Formula & Symmetry & Case & Theory & Remark & Result \\
\hline
amorphous HfO2/monolayer WSe2 stack & - & Se vacancy (charge -1; spin moment 1 μB; 1.6 Å into the monolayer WSe2 from the interface; nearest its centre are W at 2.4 Å, W at 2.4 Å and W at 2.6 Å) in a stack & PBEsol on HSE06+D3(BJ) geometries & atoms' shifts narrowly missed their lab check; one small model of the interface & defect-induced initial-state ΔE_B(Se 3d) for one atom at a distance of 3.5 Å from the defect center -0.52 eV; defect-induced initial-state ΔE_B(O 1s) for one atom at a distance of 3.5 Å from the defect center -0.09 eV; defect-induced initial-state ΔE_B(Hf 4f) for one atom at a distance of 3.8 Å from the defect center -0.11 eV; average initial-state W 4f BE shift due to the defect for 3 atoms 4.1 Å from its center -0.26 eV; defect-induced initial-state ΔE_B(O 1s) for one atom at a distance of 4.2 Å from the defect center -0.06 eV \\
reaction Ti(CH3)2Cp2* → Ti(CH3)2(Cp)* + (Cp)* on Si-terminated C49-TiSi2(021) (axes a < c < b) & - & - & harmonic transition-state theory on rev-vdW-DF2 & this method missed its lab check on barriers; the path may rise further; the barrier may be far too high, as the path may not begin at the reactant's lowest pose; only an estimate, as no saddle converged & log10 k_fwd (s⁻¹) at 200 °C -1.0; log10 k_fwd (s⁻¹) at 300 °C 1.6; log10 k_fwd (s⁻¹) at 400 °C 3.5; log10(k_rev/s⁻¹) at 300 °C, per site at unit coverages 0.3; log10 of the reaction probability per gas-surface collision at 300 °C -6.1 \\
H-terminated Si(100)-(2×1) (initially one H per dimer atom) with 3.4 H atoms per nm² replaced by I & - & recoil ejection of SiI from the surface, kick along the outward normal to the group SiI as a whole, which has 3 Si-Si bonds to the surface and whose Si lies 2.27 Å below the highest atom, 1.18 nm² cell at 0 K & r²SCAN & this method missed its lab check on differences between elements' cohesive energies & frozen-fragment dissociation energy for loss of neutral SiI 6.42 eV \\
Q³ α-cristobalite SiO2(101) surface (4.9 SiOH nm⁻²) & - & band of the torsion of OH bonded to Si (mixed with the Mo-C stretch of C bonded to Mo and O; one mode per cell) at the reacting site after the step Mo(CO)6 → Mo(CO)5* + CO, 1.6 nm² cell & r2SCAN+rVV10 & not checked against measurements; the product may have lower forms; less sure, as it couples to atoms that were held & infrared band strength per cell for out-of-plane polarisation 0.2 km/mol \\
amorphous In2O3 & - & In atom (bonded to 5 O; 2.60 Å from the defect) at an O vacancy holding two H (charge +2; as one H on metal and a hydroxyl; the missing O was bonded to 4 In; nearest metals In at 2.0 Å, In at 2.3 Å, In at 2.4 Å, In at 2.9 Å and In at 4.0 Å) & HSE06 on r2SCAN geometries & such values missed their lab check, which had only other elements; a learned potential made the glass & ¹¹⁵In quadrupolar coupling constant C_Q -168 MHz \\
Ta in place of Al at the Σ = 5 (310) symmetric tilt grain boundary (tilt axis [001]) in θ-CuAl2 & - & one solute atom per 0.91 nm² & RPBE & not checked against measurements & Rice-Wang change in work of separation per solute atom, solute left in its as-cleaved position (negative if embrittling) 0.50 eV \\
sapphire (Al2O3) & - & fluorine-fluorine pair (FO–FO), charge +1, spin 1/2, about C2 symmetry, nucleus: Al with 4 O at 1.80 to 1.99 Å, with the most spin, mean of 2 alike & PBEsol on HSE06 geometries & this charge is never the stable one & ²⁷Al C_Q -1.59 MHz; spin density integrated over the atom's Voronoi cell 0.208 electrons \\
BN & - & recoiling N atom, hexagonal BN structure, bonded to 3 B, 192-atom cell at 0 K, at r2SCAN+rVV10's lattice, kicked along [0.76 -1 0.24 -0.22], 24° from pointing at a bonded neighbour, on a line that passes 0.6 Å from the B atom 1.3 Å ahead & r2SCAN molecular dynamics & - & peak displacement of the struck atom (11.9 eV recoil) 0.93 Å; peak displacement of the struck atom (17.2 eV recoil) 1.45 Å; peak displacement of the struck atom (20.6 eV recoil) 1.62 Å; peak displacement of the struck atom (24.8 eV recoil) 1.79 Å; peak displacement of the struck atom (29.7 eV recoil) 2.30 Å; peak displacement of the struck atom (32.6 eV recoil) 3.33 Å \\
Al on Zr's site near the interface of amorphous ZrO2 on amorphous Al2O3 & - & 2.7 Å into the amorphous ZrO2 from interface 1, at a site bonded to 8 O, Fermi level at the VBM of amorphous ZrO2, against fcc Al and hcp Zr & HSE & one site in one model; includes a wider rearrangement of the stack; a hybrid's energy for a metal is a doubtful reference; not checked against measurements & defect formation energy in charge state +1 2.54 eV \\
partially F-terminated AlN(0001) (three F to every four top Al atoms) & - & N atom (bonded to 2 C and Hf, and to Al of the surface; one of 2 alike) of intact adsorbed Hf(NMe2)4, coverage 1.00 per nm² & r2SCAN+rVV10 & the slab has an unscreened polarization field; partly dissociated, with a bond stretched by over 18%; a bond of the surface opens & minimum N–C bond length 1.49 Å; distance from N to its farthest bonded C neighbor 1.50 Å; nitrogen–hafnium bond length 2.40 Å; N–Al bond length to the surface 2.00 Å; vertical offset Δz from the highest non-H atom of the pre-adsorption surface 0.4 Å \\
reaction [ZnI(H2O)5]⁺ + I⁻ ⇌ [ZnI2(H2O)2] + 3 H2O in aqueous solution & - & - & r2SCAN-D4/SMD//B3LYP-D4 with no outer waters & the same calculation in ωB97M-V/SMD missed its lab check; the method's mean absolute error on like measurements is 10.1 log units & base-10 logarithm of the binding constant K at 25 °C 5.9 \\
near-interfacial oxygen vacancy in the Al2O3/In0.5Ga0.5As(110) system & - & 0.8 Å into the amorphous Al2O3 from interface 2, the lower (110) face of In0.5Ga0.5As against Al2O3, at a site bonded to 2 Al + 1 Ga & r²SCAN & one site in one model; includes a wider rearrangement of the stack; not converged with the cell's size; the same calculation in HSE06 missed its lab check & effective U for charge state -1 0.49 eV \\
otherwise clean GaN(10-10) & - & reaction SiH4(g) + NH2* → NH(SiH3)* + H2(g) (exchange with a surface group; the molecule's Si atom gives one of its own H atoms to the leaving group, and takes the surface's) at a surface Ga atom, a neighbouring N bears H, 1.32 nm² cell & r2SCAN+rVV10 & the reference surface relaxed to a lower form; the saddle covers only a later part of the step; the surface rearranged as it relaxed & ΔE_ZPE for the forward barrier, measured from the beginning of the path -0.28 eV; zero-point energy correction to the transition-state energy relative to the separated reactants -0.21 eV \\
GaInZnO4 & R3m & arsenic-on-indium substitution (AsIn), ordered model, neutral, 1e20 defects/cm³ & r2SCAN + T-matrix and Boltzmann transport & this method missed its lab check; the real, disordered material conducts heat much less well & ⟨τ_ph-def⁻¹⟩ at 0.5 THz 0.015 ns⁻¹ \\
bilayer of GaSe-type GaInS2 (S-In-Ga-S from the bottom) on HfSe2 in AbC AccA stacking & - & sites lettered from the bottom, anions in capitals, strained to a common lattice & optB86b-vdW & not checked against measurements & dipole potential step (upper vacuum relative to lower vacuum) 327.2 mV; rigid-layer shear (C) mode frequency 14.4 cm-1; rigid-layer breathing mode frequency 28.5 cm-1 \\
pre-reactive complex of the abstraction ScBr3 + CH3 → ScBr2 + CH3Br in the gas phase & - & doublet & PW6B95-D3(BJ)//ωB97X-D3(BJ) & not checked against measurements & 298 K enthalpy referenced to the isolated reactants -55.4 kJ/mol \\